Simulation summary

1. (100)-oriented HfF4 surface, reaction Hf* + F* + C2H6(g) → Hf(C2H5)* + HF(g) at a top Hf atom (originally bonded to 6 F), 1.52 nm² surface cell: r²SCAN+rVV10 (remark: not checked against measurements) reaction energy of the ligand's uptake 2.18 eV
2. intermediate of the gas-phase silylation Ir(EtCp)(cod) + SiH4 → Ir(SiH3)(cod) + EtCpH, singlet, whose only reacting bonds are the old Ir-C and the new Ir-Si; EtCpH: 1-ethylcyclopentadiene, cod: 1,5-cyclooctadiene: ωB97X-D3(BJ) H-C distance (bond that the reaction forms) 2.59 Å, H-C Mayer bond order (bond that the reaction forms) 0.00
3. Ag/Ag(1 ML)/Mo(110) with the overlayer pseudomorphic, single adatom: r²SCAN+rVV10 (remark: the clean slab's structure differs between functionals; the added element's arrangement is assumed) distance to the nearest Ag atom (at the easiest hop's saddle) 2.66 Å, height above the clean surface's outermost atom (at the easiest hop's saddle) 2.17 Å, Bader charge (at the easiest hop's saddle) 0.00 e, magnitude of its Hirshfeld spin moment (at the easiest hop's saddle) 0.00 μB
4. B4C (Cm), interstitial Cl: DFT (r2SCAN) (remark: the spin is unsure; a lower state may be missing; this charge state isn't settled) local moment on the Cl atom (charge -2, in its PAW sphere) 0.06 μB
5. F_O in amorphous In-Ga-Zn-O (In:Ga:Zn = 10:1:1), O site, original bond lengths 1.87 Å (Ga), 2.19 Å (In), 2.31 Å (In), Fermi energy at the CBM, relative to ½F2 and ½O2: DFT (r2SCAN) (remark: a learned potential made the glass; not checked against measurements; one site in one model; in a larger cell the conduction band may take its electrons; includes a lasting rearrangement of the glass) formation energy (charge -1) 1.59 eV
6. AlMe3 adsorbed on bare AlN(10-10), coverage 1.08 per nm², intact: r²SCAN+rVV10 (remark: not checked against measurements; counts from the monomer, though the vapour can be largely dimers; at best metastable, as a reacted form is lower in r2SCAN+rVV10) adsorption energy (negative if bound) -3.02 eV
7. SiOCH, modeled as methylated amorphous SiO2 with 2.8 Si-CH3 and 1.4 OH per nm², reaction O-H* + HfCp2Cl2 → O-Hf(C5H5)2Cl* + HCl (HfCp2Cl2 = dichlorobis(cyclopentadienyl)hafnium), supercell area 1.45 nm², p_gas = 10 Pa: transition-state theory on rev-vdW-DF2//r²SCAN+rVV10 (remark: not checked against measurements; one patch of a glass that a learned potential made; the slab may have a lower form) Arrhenius activation energy of desorption of the gaseous product (250 °C) 0.33 eV, log10 of the rate constant of desorption of the gaseous product in s⁻¹ (250 °C) 12.1
8. bare Rh(111), F atom (bonded to C) of intact adsorbed CF, coverage 1.01 per nm²: r²SCAN ΔSCF on r²SCAN+rVV10 geometries (remark: its lab check passed, but had no case like this) core-level F 1s binding energy (from the Fermi level, calibrated to one measured line) 685.76 eV
9. [Ni(OH)2(H2O)4]⁺/⁰ couple in water: ωB97M-V/SMD//B3LYP-D4 with no outer waters and a literature proton hydration energy (remark: this method missed its lab check; the method's mean absolute error on like measurements is 0.49 V) standard reduction potential vs SHE 1.62 V
10. an O vacancy near the interface of amorphous Al2O3 on amorphous SiO2, 0.1 Å into the amorphous SiO2 from interface 2, at a site bonded to 1 Al + 1 Si, Fermi level at the VBM of amorphous Al2O3, against O2 molecules: HISS (remark: one site in one model; not converged with the cell's size; not checked against measurements) formation energy (charge 0) 5.79 eV
11. ion-pair production in the gas phase (e + Mo(NH2)2 → Mo(NH2)⁺ + NH2⁻ + e): r²SCAN-D4//ωB97X-D3(BJ) (remark: not checked against measurements) thermochemical threshold energy at 0 K 9.73 eV
12. N adsorbed on clean Cu(110), coverage 2.8 nm⁻², reaction NH3(g) → N(surface) + 3/2 H2(g), 0.72 nm² surface cell: r²SCAN+rVV10 (remark: this method missed its lab check) mean reaction energy (from zero up to this coverage) 1.60 eV
13. amorphous InGaZnO4 of low density (5.53 g/cm³), Ga atom (bonded to 4 O at 1.82 to 1.87 Å) (the higher in coupling of 2 such), defect-free, quenched sample 8: DFT (r2SCAN) (remark: such values missed their lab check; a learned potential made the glass) quadrupole coupling C_Q of ⁷¹Ga 14.9 MHz, field-gradient asymmetry η 0.58
14. (Ga, Nb) co-doped monoclinic Hf0.5Zr0.5O2 (P21/c) with 12.5% Ga and 12.5% Nb on the cation sites, zero external stress, random alloy modelled by one Hf12Zr12Ga4Nb4O64 SQS: r²SCAN+rVV10 monoclinic angle 98.5 degrees, volume per cation site 33.93 Å³
15. hexagonal ruthenium (Ru) (#194), uniaxial tension along [0001] superimposed on a constant hydrostatic tensile stress of 2 GPa, other stress components relaxed, stress and strain relative to the hydrostatic state: DFT (r2SCAN) (remark: past the first instability in r2SCAN) true tensile stress (at 7.5% tensile strain) 35.0 GPa, true tensile stress (at 10% tensile strain) 42.8 GPa, true tensile stress (at 12.5% tensile strain) 48.4 GPa, true tensile stress (at 15% tensile strain) 51.2 GPa, true tensile stress (at 17.5% tensile strain) 51.7 GPa, true tensile stress (at 20% tensile strain) 50.9 GPa
16. shorted capacitor of wurtzite Al0.67Sc0.33N (0001) on Pt(111) and under Ti-ended TiN(111), 8 cation planes thick, ordered alloy with zigzag chains of the rarer cation, fcc Pt and rock-salt TiN strained to fit the film, abrupt single-domain model, polarized toward the top interface: PBEsol on r²SCAN+rVV10 geometries (remark: the same calculation in HSE06 missed its lab check; the top electrode is strained by up to 5.6%) electron barrier (interface that the polarization points away from) 1.57 eV, electron barrier (interface that the polarization points toward) 1.43 eV, hole barrier (interface that the polarization points away from) 1.24 eV, hole barrier (interface that the polarization points toward) 1.38 eV
17. non-crystalline Al2O3 with 7.2 surface OH groups per square nanometer, reaction AlMe3 → AlMe2* + Me* (AlMe3 = trimethylaluminium) at a full inhibitor layer of aniline (bound by aniline + OH* → C6H6N* + H2O; 4.5 per nm²), less one molecule per cell,, supercell area 1.11 nm², p_gas = 10 Pa: transition-state theory on HSE06-D3(BJ)//r²SCAN+rVV10 (remark: not checked against measurements; one patch of a glass that a learned potential made; the slab has a lower form; with estimated vibrations) log10 of the rate constant of the reaction from the adsorbed state in s⁻¹ (250 °C) 4.3
18. third transition state in the aqueous cleavage of the Si-H bond of Si-H on the dimer of a nine-atom cage cut from Si(100) and capped with H (a cluster model of silicon) by OH⁻, 3 further explicit waters, etchant at 1 mol/L, associative path; at this point: H transfer: ωB97M-V/SMD//B3LYP-D4 intrinsic atomic orbital charge on the central Si 0.60 e, intrinsic atomic orbital charge on the leaving H -0.42 e
19. free-standing (001) slab of polar orthorhombic (Pca21) Hf0.5Zr0.5O2 with 6 cation layers, polar axis c, Hf and Zr in alternate planes, with 1 × (O²⁻ added on the positive face and O²⁻ taken off on the negative face) per 26 Å² cell, faces named by its polarization as cut: one-shot HSE06 on r²SCAN+rVV10 orbitals and geometries (remark: not checked against measurements; the film left that phase as it relaxed, and what it became depends on the search; rough, as the bare film leaves this phase) energy change from the bare film (per pair of charges put on the faces, negative if favorable) -0.354 eV
20. D024 TiPd3 (#194), r2SCAN-optimized geometry: hybrid DFT (HSE06) mean Fermi velocity 5.04 ×10⁵ m/s
21. second transition state in the aqueous cleavage of the Zr-O bond of ZrF3-OZr(OH)3 (a cluster model of ZrO2) by H2O2 (keeping its O-O bond), 3 further explicit waters, etchant at 1 mol/L, a path on which the metal first binds the new group; at this point: H transfer: B3LYP-D4/C-PCM Zr-O distance (bond to the leaving group) 2.128 Å, magnitude of the imaginary frequency 296 cm-1
22. NH3 + Ta(O)(OH)2(OTa(O)(OH)2) → Ta(O)(OH)2(NH2) + Ta(O)(OH)3 (in water), 1 M undissociated species in pure water, implicit solvent only: DLPNO-CCSD(T)/CBS//B3LYP-D4 plus ωB97M-V/SMD solvation (remark: checked against only a few measurements) Gibbs energy of reaction at 25 °C 53.0 kJ/mol
23. bare, unpassivated (110) NiAl, surface Ni atom (bonded to 6 Al and 4 Ni, and to W of the adsorbate; 0.2 Å below the adsorbate-free surface's top heavy atom) beside reacted WF6 (split into F5W (on Al and Ni) and F (on Al)), surface coverage 1.08 nm⁻²: RPBE ΔSCF on r²SCAN+rVV10 geometries (remark: its lab check passed, but had no case like this; other products may be lower) core-level Ni 2p3/2 binding energy (from the Fermi level, calibrated to one measured line) 853.44 eV, core-level Ni 2p3/2 binding-energy shift (relative to the substrate's own line) 0.56 eV
24. amorphous In-Ga-Zn oxide (In:Ga:Zn = 1:1:2), In atom (neighbours O at 2.06, 2.10, 2.28 and 2.33 Å; H at 1.72 Å; nearest metal Zn at 3.06 Å; 1.72 Å from the defect) at an O vacancy holding two H (charge +2; as one H on metal and a hydroxyl; the missing O was bonded to 2 In and 2 Zn; nearest metals In at 2.0 Å, Zn at 2.5 Å, In at 2.8 Å, Zn at 3.1 Å and Zn at 3.5 Å): LAK on r²SCAN geometries (remark: such values missed their lab check, which had only other elements; a learned potential made the glass; the sign means little, as η is near 1) quadrupole coupling C_Q of ¹¹⁵In -351 MHz, field-gradient asymmetry η 0.95